First-principles data

Compound, Symmetry, System, Theory, Remark, Work function [eV]
(001)-oriented BaCu9Ge4 surface, "I4/mcm, no. 140", "top layer Ba, then 2 Cu", DFT-r2SCAN, -, 2.00
SrCa2LaAu4, R-3m, "(0001) surface, ending in Au over Ca", DFT-r2SCAN, -, 3.24
Y4InS2, Cmcm, "(100) surface, ending in Y4InS2 over Y4InS2", r2SCAN+rVV10, -, 3.10
(101)-oriented Al3CuPr surface, "I4mm, no. 107", "top layer Al, then Cu", DFT-r2SCAN, -, 4.62
V3Zn2, I4/mmm, "(103) surface, ending in V over Zn, V and Zn", DFT-r2SCAN, -, 4.13
Sc3PtAl3Ge2, P-62m, "(10-10) surface, ending in Sc over Ge", DFT-r2SCAN, -, 3.37
YNb3S6, P63/mcm, "(10-11) surface, ending in Nb over S, S, Nb, S and Y", DFT-r2SCAN, -, 3.78
(111)-oriented Heusler Ag2InLa surface, -, "top layer La, then Ag", DFT-r2SCAN, -, 2.19
Ca2RuO4, P21/c, "(100) surface, ending in O over Ca", DFT-r2SCAN, -, 2.64
(010)-oriented MgS4Ta2 surface, "Imm2, no. 44", "top layer 2 S, then 2 Ta", DFT-r2SCAN, -, 5.87
(103)-oriented Ge2Rh2Y surface, "I4/mmm, no. 139", "top layer Rh, then Ge", DFT-r2SCAN, -, 4.33
LaMg2Al9, R-3m, "(01-12) surface, ending in 3 Al over Mg", DFT-r2SCAN, -, 3.96
WRu3, Pmm2, "(010) surface, ending in 2 Ru over WRu", DFT-r2SCAN, -, 4.58
(101)-oriented FeB-type CuLa surface, -, "top layer La, then La and Cu", DFT-r2SCAN, -, 2.37
(001)-oriented AlGd surface, "Cmcm, no. 63", "top layer a half-occupied layer of Al, then Gd2Al", DFT-r2SCAN, -, 3.72
SrPdSn3, I4mm, "(001) surface, ending in Pd over 2 Sn", DFT-r2SCAN, -, 4.52
(110)-oriented CsCl-type LaMg surface, -, "top layer LaMg, then LaMg", DFT-r2SCAN, -, 3.13
Os2Al3, I4/mmm, "(101) surface, ending in Al over Os", DFT-r2SCAN, -, 4.43
(012)-oriented F13Sb2 surface, "P-1, no. 2", "top layer F, then F and F", r2SCAN+rVV10, "The work function lies outside the usual range, so it may be wrong", 10.18
(10-14)-oriented Fe2ILa2 surface, "P63/mmc, no. 194", "top layer 2 La, then Fe2I", r2SCAN+rVV10, -, 2.96
(111)-oriented Cr4CuSe8Zn surface, "F-43m, no. 216", "top layer Cr, then Cu", DFT-r2SCAN, -, 3.94
MnFe3B4, Pm, "(100) surface, ending in MnB over FeB", DFT-r2SCAN, -, 4.40
(110)-oriented La8Nb7O22 surface, "Ccc2, no. 37", "top layer LaNbO2, then LaO", DFT-r2SCAN, -, 2.41
(010)-oriented Ni2P4Sr surface, "Fddd, no. 70", "top layer 2 P, then SrNi2", DFT-r2SCAN, -, 3.85